Calculated properties

NaAgO2 [No. 63] was studied in r2SCAN, where its density equals 4.71 g/cc, its energy relative to competing phases equals 71 meV/atom and its cohesive energy Ec equals 3.15 eV/atom.
AuIBr2Cl2 [No. 2] was studied in rev-vdW-DF2, where its density equals 5.09 g/cc and its energy relative to competing phases equals 26 meV/atom.
Within r2SCAN, CsNbMoO6 [Cc] is found to have a density of 4.85 g/cc, an energy relative to competing phases of -27 meV/atom and a cohesive energy Ec of 5.84 eV/atom.
Within r2SCAN, Li2BaCd2Ge2 [R-3m] is found to have a density of 5.41 g/cc, an energy relative to competing phases of -25 meV/atom, a cohesive energy Ec of 2.63 eV/atom and a DOS at the Fermi level of 0.25 per eV per atom.
Ti3RhH4 [P4/mmm] was studied in r2SCAN, where its density equals 5.79 g/cc, its energy relative to competing phases equals 25 meV/atom, its cohesive energy Ec equals 4.19 eV/atom and its DOS at the Fermi level equals 0.53 per eV per atom.
TlAgBe2Te4 [No. 82] was studied in r2SCAN, where its density equals 6.21 g/cc, its energy relative to competing phases equals 42 meV/atom and its cohesive energy Ec equals 2.99 eV/atom.
Li2BiSbO6 [R3] was studied in r2SCAN, where its density equals 6.16 g/cc, its energy relative to competing phases equals 48 meV/atom and its cohesive energy Ec equals 4.06 eV/atom.
CsGaSi2O6 [No. 20] was studied in r2SCAN, where its density equals 3.53 g/cc, its energy relative to competing phases equals 28 meV/atom and its cohesive energy Ec equals 5.69 eV/atom.
Within r2SCAN, Ni3Ga2Al [No. 191] is found to have a density of 6.86 g/cc, an energy relative to competing phases of 65 meV/atom, a cohesive energy Ec of 4.30 eV/atom and a DOS at the Fermi level of 0.36 per eV per atom.
Li5Cd [No. 189] was studied in r2SCAN, where its density equals 2.14 g/cc, its energy relative to competing phases equals 0 meV/atom, its cohesive energy Ec equals 1.61 eV/atom and its DOS at the Fermi level equals 0.39 per eV per atom.
barium bromoiodide [No. 62] was studied in r2SCAN+rVV10, where its density equals 5.16 g/cc, its energy relative to competing phases equals -46 meV/atom and its cohesive energy Ec equals 4.09 eV/atom. In experiments on BaIBr (Pnma), the density is 5.2 g/cm³ (single crystal, Eu-doped).
Within vdW-DF3-opt2, ThAl2C2 [P63/mmc] is found to have a density of 7.45 g/cc, an energy relative to competing phases of 49 meV/atom and a DOS at the Fermi level of 0.18 per eV per atom.
Within r2SCAN+rVV10, GaAlS3 [No. 9] is found to have a density of 2.99 g/cc, an energy relative to competing phases of 15 meV/atom and a cohesive energy Ec of 4.23 eV/atom.
Re6CoGe [No. 187] was studied in r2SCAN, where its density equals 18.55 g/cc, its energy relative to competing phases equals 159 meV/atom, its cohesive energy Ec equals 6.60 eV/atom and its DOS at the Fermi level equals 0.55 per eV per atom.
CaCd2P2 [No. 164] was studied in r2SCAN, where its density equals 4.84 g/cc, its energy relative to competing phases equals -102 meV/atom and its cohesive energy Ec equals 2.92 eV/atom. When it is measured, the density is 4.87 g/cm³ (CaAl2Si2 type, X-ray density, X-ray diffraction).
SrGaGe [No. 156] was studied in r2SCAN, where its density equals 5.10 g/cc, its energy relative to competing phases equals 13 meV/atom, its cohesive energy Ec equals 3.46 eV/atom and its DOS at the Fermi level equals 0.38 per eV per atom.
Within r2SCAN, LiTb3SnTe3 [No. 221] is found to have a density of 6.93 g/cc, an energy relative to competing phases of -16 meV/atom and a DOS at the Fermi level of 0.04 per eV per atom.
Within r2SCAN, Cd(IO3)2 [P21] is found to have a density of 5.33 g/cc and a cohesive energy Ec of 2.87 eV/atom. In the lab, Cd(IO3)2 (phase not stated) shows a density of 6.43 g/cm³ (298 K).
CoAlV2O8 [Cm] was studied in PBE, where its density equals 4.00 g/cc, its energy relative to competing phases equals 27 meV/atom and its cohesive energy Ec equals 5.86 eV/atom.
Li3Cu2SbO6 [C2/c] was studied in r2SCAN, where its density equals 5.26 g/cc, its energy relative to competing phases equals 32 meV/atom and its cohesive energy Ec equals 4.23 eV/atom.
Within vdW-DF-cx, BaPb2Cl6 [No. 157] is found to have a density of 5.17 g/cc and an energy relative to competing phases of 14 meV/atom.
Within r2SCAN+rVV10, Re4Se3S5 [No. 1] is found to have a density of 8.13 g/cc, an energy relative to competing phases of 5 meV/atom and a cohesive energy Ec of 5.22 eV/atom.
Within r2SCAN+rVV10, TlAgO2 [No. 166] is found to have a density of 8.91 g/cc, an energy relative to competing phases of 4 meV/atom, a cohesive energy Ec of 3.39 eV/atom and a DOS at the Fermi level of 0.13 per eV per atom.
hexagonal CsMgCl3 [P63/mmc] was studied in r2SCAN, where its density equals 3.06 g/cc, its energy relative to competing phases equals -31 meV/atom and its cohesive energy Ec equals 3.54 eV/atom. As measured, it has a density of 3.07 g/cm³ (hexagonal, CsNiCl3 type, single crystal, directly measured density).